First-principles data

Crystal, Space group, System, Method, Remark, Result
hexagonal TiPdAl, P6₃/mmc, "(101̄0)-oriented surface, 3.8 Å film", MS-B86bl, -, theoretical energy gap 0.00 eV
orthorhombic TiTaPt₂AlCu₃, Pmm2, -, r²SCAN, -, V/N 14.3 Å3/atom
orthorhombic Zr₂CrN₃, Immm, "(010)-oriented surface, 9.0 Å film", HISS, -, theoretical energy gap 0.00 eV
rhombohedral Ti₂In₂N, R3̄m, "(101̄1)-oriented surface, 5.4 Å film", LDA, doubtful: it includes the strain energy of another functional's geometry, surface energy per unit area 1.93 J m⁻²
orthorhombic PbCd₃Se₂TeS, Fmm2, -, GGA-PBEsol, -, average electron effective mass 0.25 m₀
tetragonal SiGeO₄, I4̄, -, r²SCAN, -, median optical transition energy E_med 12.52 eV; formation energy referenced to the I4̄2d phases of SiO₂ and GeO₂ 12.45 meV per atom
tetragonal Co₃LiGa₂, P4/mmm, -, GGA-PBEsol, -, total magnetic moment per atom 0.05 Bohr magnetons per atom
cubic Pt₇Cu, Fm3̄m, "Ni substitutional on Cu, 1 in 4", r²SCAN, -, lattice parameter a 7.805 Å; mean distance between the dopant and its 12 nearest neighbours 2.754 Å; volumetric strain based on volume per atom -0.023 %
orthorhombic HgSiS, Pmn2₁, -, GGA-PBEsol, -, lattice parameter a 3.285 Å; lattice parameter b 7.348 Å; lattice parameter c 5.141 Å; mass density 6.978 g/cm3; mean nearest-neighbour distance 2.523 Å; mean bond length at the Si site for 3-fold coordination 2.338 Å
Ti2TaSi6, C222, "Hf substituting for Ta, 1 in 4", N12, -, substitution energy E_sub 0.26 eV
TcCl3, R-3m, "Fe substituting for Tc, 1 in 6", r2SCAN+rVV10, "doubtful: the cells may be in different spin or electronic states, so their differences needn't come from the stated change", maximum spin magnetic moment on a single atom 3.296 μB
orthorhombic SrZnO₂, Pna2₁, -, GGA-PBEsol, -, Debye temperature from elastic wave velocities 260.5 K
tetragonal Ca₈Pt₅Au, I4̄, "neutral vacancy on the Ca sublattice (site 1 of 2), 28-atom cell", GGA-PBEsol, -, density of electronic states g(E) within roughly 0.4 eV on either side of the Fermi level 0.376 states/eV per atom
tetragonal Ir₂ZnGa, P4/mmm, "(110)-oriented surface, 8.5 Å film", HISS, -, work function Φ 4.99 eV
Bi₂InSbTe₆, -, "slab model of the (010) surface, about 10 Å thick (on the ordered crystal's own axes)", HISS, doubtful: this k-mesh is coarse for a metal, work function Φ 4.43 eV
BaCu6SeTe6, P2, "Bi substituting for Te (site 2 of 4), 16.7% Bi", r²SCAN, -, lattice parameter a 7.000 Å; lattice parameter b 6.983 Å; lattice parameter c 6.992 Å; mean distance between the dopant and its 3 nearest neighbours 2.722 Å; volumetric strain based on volume per atom 0.260 %